Simulation summary

crystal & space group & system & method & remark & result \\
\hline
ZrAg$_4$ & - & film with its surfaces parallel to the (001) planes, ~14 Å slab cut parallel to {110} of the cubic parent structure, with Au occupying the outermost Ag sites & HSE & - & density of states within about 0.2 eV of the Fermi level 0.388 states/eV per atom \\
TiIrZn2 & F-43m & (110) surface, 8.6 Å film & optB88-vdW & - & calculated band gap 0.0 eV \\
delta-AuSn & - & substitutional Ni impurity at the Au site, substitution level 1/16 & WC & doubtful & density of states within about 0.4 eV of the Fermi level 0.336 states/eV per atom \\
Ga$_2$GeTe (110) surface & I$\bar{4}$2d, tetragonal & 12.6 Å slab & GGA-PBEsol & - & surface energy 0.6 J/m² \\
KNaPdS$_2$ (010) surface & Cmc2$_1$, orthorhombic & 11.0 Å slab & HISS & - & calculated smallest direct gap 2.213 eV \\
ZrWCoSi$_2$ (100) surface & I$\bar{4}$m2, tetragonal & 7.5 Å slab & HISS & - & density of states within about 0.2 eV of the Fermi level 0.379 states/eV per atom; spin polarisation near the Fermi level 46.59 %; largest spin moment on one atom 1.769 μB \\
Cu2ZnSnS4 & I-4 & Ag substituting for Zn, 1 in 4 & MS1 & doubtful: it includes the strain energy of another functional's geometry & substitution energy 1.5 eV \\
Cd2SnSe4 & I-4 & - & PET-OMAD-S (machine-learned potential) & - & bulk modulus 30 GPa \\
TiFeO4 & I-4m2 & - & rVV10 & - & density of states within about 0.4 eV of the Fermi level 0.524 states/eV per atom; spin polarisation near the Fermi level -60.25 %; largest spin moment on one atom 2.329 μB \\
Ga$_2$Se$_2$Te & I4$_1$md, tetragonal & - & HSE & - & calculated widest gap near the Fermi level 2.618 eV; calculated gap between filled and empty levels 2.618 eV \\
TaMo7N8 & Cm & - & HISS & - & density of states within about 0.4 eV of the Fermi level 0.279 states/eV per atom \\
FeCo$_6$Ni$_2$ & Immm, orthorhombic & - & r²SCAN & - & density of states within about 0.2 eV of the Fermi level 0.898 states/eV per atom; spin polarisation near the Fermi level -69.60 %; largest spin moment on one atom 2.948 μB \\
MgCd$_2$ZnS$_4$ (11$\bar{2}$0) surface & R3m, rhombohedral & 6.0 Å slab & GAM & - & calculated band gap 2.4 eV \\
VFeGa & - & film with its surfaces parallel to the (110) planes, ca. 10 Å thick & optB88-vdW & - & work function 4.6 eV \\
InGaBP3 & Cm & - & r²SCAN & - & lattice constant a 12.41 Å; lattice constant b 3.685 Å; lattice constant c 5.405 Å \\
Ti$_2$Rh (110) surface & I4/mmm, tetragonal & 6.4 Å slab & HSE & doubtful: it includes the strain energy of another functional's geometry & surface energy 2.4 J/m² \\
CsK2AsO4 & I-42m & (100) surface, 6.4 Å film & HSE & - & mean distance to the nearest neighbour 2.057 Å; distance between the film's outermost nuclei 5.095 Å; shortest distance between two atoms 1.676 Å \\
H$_2$MnOCl$_2$ & Pnma, orthorhombic & - & HSE12 & - & largest spin moment on one atom 4.613 μB \\
HfS3 & P21/m & Zn substituting for S (site 2 of 3), 1 in 24 & r2SCAN+SOC & doubtful: it includes the strain energy of another functional's geometry & substitution energy 0.9 eV \\
W$_6$Mo (110) surface & C2/m, monoclinic & 8.7 Å slab & r²SCAN & - & work function 4.6 eV \\
ZrTiFe2 & P4/mmm & (110) surface, 6.4 Å film & r²SCAN & doubtful & work function 4.3 eV \\
Ta3TiC3Si & Cm & - & GGA-PBEsol & without LO-TO splitting & top optical phonon 756 cm⁻¹ \\
Hf2CuGa2 & P4/mbm & (100) surface, 12.7 Å film & HSE & - & work function 4.1 eV \\
Nb$_2$AsP & C2, monoclinic & substitutional Mo impurity at the Nb site (site 5 of 5), substitution level 1/16 & SCAN+rVV10 & doubtful: it includes the strain energy of another functional's geometry & substitution energy 1.1 eV \\
Co$_2$Ni$_5$Pt$_3$Cu$_6$ & P1, triclinic & - & GGA-PBEsol & - & density of states within about 0.4 eV of the Fermi level 1.062 states/eV per atom; spin polarisation near the Fermi level -44.96 %; largest spin moment on one atom 1.704 μB; energy of mixing from CoNi4Cu3 and CoPt4Cu3 in the Cm structure -17.30 meV/atom \\
PtSbAs (010) surface & P2$_1$/c, monoclinic & 9.4 Å slab & HSE & - & density of states within about 0.2 eV of the Fermi level 0.329 states/eV per atom \\
double perovskite LiLa$_2$SbO$_6$ & - & neutral Li-site vacancy, 40-atom supercell & WC & - & net spin moment of the cell 1 μB; largest spin moment on one atom 0.083 μB \\
AuNb$_3$N & R$\bar{3}$m, no. 166 & In substituting for Au, 1 of 7 replaced & r2SCAN+SOC & - & density of states within about 0.4 eV of the Fermi level 0.731 states/eV per atom \\
CaCoNiGe$_2$ & I$\bar{4}$m2, tetragonal & - & GGA-PBEsol & - & density of states within about 0.2 eV of the Fermi level 0.642 states/eV per atom; spin polarisation near the Fermi level 4.55 %; shear modulus (Hill average) 52.79 GPa; Young's modulus (Hill average) 134.8 GPa; elastic constant C11 169.3 GPa; elastic constant C12 46.85 GPa \\
ZrNbN2 & P63mc & neutral H interstitial, 32-atom cell, from the pure elements & vdW-DF2 & doubtful & defect formation energy 1.1 eV \\
K$_4$AgCl$_5$ (100) surface & I4, tetragonal & 4.8 Å slab & HSE & - & mean distance to the nearest neighbour 2.849 Å; distance between the film's outermost nuclei 4.596 Å; shortest distance between two atoms 2.563 Å \\
Sc$_4$CdGa$_{11}$ & Ama2, orthorhombic & far configuration & PET-OMAD-S (machine-learned potential) & - & interaction energy of the pair (negative for attraction) 0.032 eV \\